Ge (Fd-3m), recoiling Ge atom, bonded to 4 Ge, 144-atom cell at 0 K, kicked along [-1 0.19 0], 47° from pointing at a bonded neighbour, on a line that passes 1.5 Å from the Ge atom 4.5 Å ahead, one trajectory after a recoil of 20.6 eV by r²SCAN molecular dynamics -> primary knock-on atom (PKA) kinetic energy Ek at a simulation time of 5.9 fs 19.54 eV, primary knock-on atom (PKA) kinetic energy Ek at a simulation time of 9.04 fs 18.30 eV, primary knock-on atom (PKA) kinetic energy Ek at a simulation time of 12.3 fs 16.80 eV, primary knock-on atom (PKA) kinetic energy Ek at a simulation time of 17.47 fs 14.73 eV, primary knock-on atom (PKA) kinetic energy Ek at a simulation time of 26.73 fs 13.12 eV, primary knock-on atom (PKA) kinetic energy Ek at a simulation time of 40.26 fs 11.89 eV
Mg2Tl (P-62m), r2SCAN structure by PBEsol + Boltzmann transport with a constant mean free path (remark: the same calculation in r2SCAN missed its lab check; a component's sign depends on the scattering that is assumed) -> 295 K ordinary Hall coeff. (low field, B along a, − for electrons, + for holes) 1.63 ×10⁻¹⁰ m³/C, low-field ordinary RH (295 K, H ∥ c) -0.869 ×10⁻¹⁰ m³/C, orientation-averaged normal Hall coefficient at 295 K (low field, negative for n-type conduction) 0.795 ×10⁻¹⁰ m³/C
Si(001)-(2×1) slab with the remaining surface sites passivated by hydrogen, band of the symmetric Si-H stretch of SiH3 bonded to Ge (2 modes per cell) at the reacting site after the step Si2H6(g) → SiH3* + SiH3* (at the two atoms of one dimer (bare Ge and bare Ge)), 2.4 nm² cell by r²SCAN+rVV10 (remark: the product may have lower forms) -> average bond length for the stretching mode 1.485 Å, Cartesian harmonic force constant k coupling the two atoms along their bond 16.7 eV/Å²
oxygen interstitial (O_i) in a-In-Ga-Zn-O with In:Ga:Zn = 3:1:2, at a site where it rests at charge 0 as a peroxide ion, with O bonded to In at 2.12 Å, In at 2.20 Å, and O bonded to Zn at 2.03 Å, In at 2.19 Å, In at 2.27 Å by HISS (remark: a learned potential made the glass; not checked against measurements, and a related check on crystals missed; one site in one model) -> (0/2-) transition level below the conduction band 1.06 eV, (0/2-) transition level above the valence band 2.12 eV
first intermediate in the aqueous cleavage of the Si-O bond of SiF2-O in the ring SiF2O(SiH2O)4 (a cluster model of SiO2) by water, 3 further explicit waters, in pure water, associative path; at this point: adduct by ωB97M-V/SMD//B3LYP-D4 -> WBI(Si–O_leaving) 0.69, IAO-derived charge of the silicon center 1.97 e, IAO charge on the leaving O -1.02 e
Cu3Au-type NbIr3, r2SCAN structure by LAK + Boltzmann transport with a constant relaxation time (remark: the same calculation in r2SCAN missed its lab check on Hall coefficients for a constant mean free path) -> ordinary Hall effect (OHE) coefficient at 295 K (weak field, negative for electrons) 3.40 ×10⁻¹⁰ m³/C
O-vacancy defect in a-In-Ga-Zn-O of metal composition In:Ga:Zn = 2:3:1 (atomic), mean over samples by r²SCAN + transition-state theory (remark: a learned potential made the glass; not checked against measurements) -> lg(D / cm² s⁻¹) at 100 °C, Fermi level at EC, with trapping at charge 0 -22.1, lg(D / cm² s⁻¹) at 200 °C, Fermi level at EC, with trapping at charge 0 -17.7, lg(D / cm² s⁻¹) at 300 °C, Fermi level at EC, with trapping at charge 0 -14.9, lg(D / cm² s⁻¹) at 400 °C, Fermi level at EC, with trapping at charge 0 -12.9
dissociation of adsorbed CH2C(CH2)NH2 into adsorbed CH2C(CH2)NH and an adsorbed H atom on Ni-terminated δ-Ni2Si(100) (axes b < a < c) by harmonic transition-state theory on r²SCAN+rVV10//rev-vdW-DF2 (remark: the same calculation in rev-vdW-DF2 missed its lab check on barriers) -> log10 of the forward rate constant in s⁻¹ at 200 °C 0.9, log10 of the forward rate constant in s⁻¹ at 300 °C 3.1, log10 of the forward rate constant in s⁻¹ at 400 °C 4.7, log10 of the backward rate constant in site⁻¹ s⁻¹ at 300 °C and unit coverages 5.9
In-Ga-Zn oxide (amorphous, 1:3:6 metal atomic ratio), O atom (bonded to 2 Ga and 1 Zn; 3.90 Å from the defect) at an O vacancy (charge 0; the missing O was bonded to 2 Ga and 1 Zn; nearest metals Ga at 1.3 Å, Ga at 1.7 Å, Zn at 2.3 Å, Ga at 3.1 Å and Zn at 3.1 Å) by DFT-r2SCAN (remark: such values missed their lab check; a learned potential made the glass) -> ¹⁷O QCC (C_Q) 5.79 MHz, quadrupole asymmetry parameter η 0.48
anatase TiO2 with 1 La for Ti and 1 interstitial H in 16 formula units, lowest arrangement found, stress-free, space group Pm by r²SCAN+rVV10 (remark: not checked against measurements) -> shortest crystallographic axis length 3.777 Å, median of the lattice constants a, b and c 3.787 Å, max(a, b, c) 10.007 Å, cell volume per formula unit 35.79 Å3, max. displacement from ideal site 0.76 Å
monoclinic ZrO2, complex formed by H at an interstitial site and H at an interstitial site (H_i–H_i), charge 0, atom: O with 3 Zr at 2.04 to 2.19 Å, 1.9 Å from the defect by PBEsol ΔSCF on r²SCAN geometries (remark: such values missed their lab check) -> O 1s binding energy shift with respect to the corresponding site in the pristine bulk -0.12 eV, O 1s core-level binding energy shift relative to the average over O sites in the perfect crystal -0.34 eV
LaF3(0001), reaction La* + 3 F* + Hacac(g) → La vacancy + LaF2(acac)(g) + HF(g) at a top La atom (originally bonded to 9 F), 1.33 nm² cell by r²SCAN+rVV10 (remark: this method missed its lab check on which materials etch) -> overall reaction energy per removed atom 5.90 eV